Simulation summary

At the r²SCAN+rVV10 and r²SCAN level, CaMgP$_2$Se$_6$ in R3 shows a hole polaron mass of 1.9 m_e.

According to HSE06 hybrid DFT, MgPtNbO$_6$ in P4$_2$nm has a theoretical band gap of 0.22 eV.

According to HSE06 hybrid DFT, Rb$_3$Na$_2$InF$_9$ in P-3m1 has a sizes of the largest moments within atomic spheres (F) of 0.34 μB.

At the r2SCAN meta-GGA level, the 197Au Mössbauer parameters of SmAuGe in P6$_3$mc shows a quadrupole splitting (Au) of 3.35 mm/s, a field gradient Vzz (Au) of 31.6 ×10²¹ V/m² and a field gradient's asymmetry (Au) of 0.00.

At the HSE06+SOC level, free carriers (electrons) in bismuth triselenide in P2$_1$/m shows a Seebeck coefficient at 300 K (doping 1e+21 per cm³) of -7 μV/K.

According to r²SCAN+rVV10, Ba$_2$HgPuS$_5$ in Cc has an electrons per atom (filled shells, Ba 5p) of 6.0, a band centre from the valence band top (filled shells, Ba 5p) of -12.06 eV, an electrons per atom (filled shells, Hg 5d) of 9.9, a band centre from the valence band top (filled shells, Hg 5d) of -6.42 eV, an electrons per atom (filled shells, Pu 6d) of 2.4 and an electrons per atom (filled shells, Pu 5f) of 5.0.

At the r2SCAN meta-GGA level, ZnTi(SO$_4$)$_3$ in R3c shows a rms displacement at 298 K (O, c) of 0.121 Å and a rms displacement at 298 K (O, perpendicular to c) of 0.127 Å.

According to r2SCAN meta-GGA, Mg3NiIr2 in Cmmm has a field gradient Vzz (Ir) of -3.98 ×10²¹ V/m² and a field gradient's asymmetry (Ir) of 0.17.

At the r2SCAN meta-GGA level, CaYB in Cmcm shows a net magnetic moment of 0.00 μB per atom.

At the r2SCAN meta-GGA level, ScPt$_2$Au in I-4m2 shows a quadrupole coupling size (Au) of 188 MHz and a highest NQR line (Au) of 93.8 MHz.

At the HSE06+SOC level, free carriers (electrons) in disodium diselenide in P6$_3$/mmc shows a highest power factor over relaxation time (900 K) of 13 ×10¹⁰ W/(m K² s).

According to r2SCAN meta-GGA, Ti$_2$MnFeIr$_2$Al$_2$ in P-4m2 has a field gradient Vzz (Mn) of -0.08 ×10²¹ V/m².

At the r²SCAN+SOC level, MnNi5As in P4/mmm shows a magnetic anisotropy constant of -0.21 MJ/m³ and a magnetic anisotropy energy of -0.11 meV per magnetic atom.

According to r²SCAN with HSE06 band edges, a Nb-on-Li antisite (NbLi) in trilithium niobate in P2/c (2e site (0, 0.09, 0.25)) (remark: further charges may be stable) has an emission width at 300 K (hole capture at charge +2) of 0.69 eV.

At the r²SCAN+SOC level, YVO$_3$ in Imma shows an orbital moments (spins along c, V) of -0.030 μB.

According to r²SCAN with HSE06 band edges, La replacing Ba (LaBa) in barium tetragermanate-type BaSi$_4$O$_9$ in P321 (at the allowed chemical potentials that minimize its formation energy) (remark: further charges may be stable) has a formation energy with Fermi level at valence band top (charge +1) of -2.71 eV and a formation energy with Fermi level at valence band top (charge -1) of 9.00 eV.